Calculated properties

HSE06 run on V_O–F complex near the m-HfO2(001)/a-SiO2 interface, defect depth 2.5 Å from interface 1, host m-HfO2 (remark: one site in one model; shallow levels aren't counted) finished: stable charge across the gap of monoclinic HfO2 = 1 e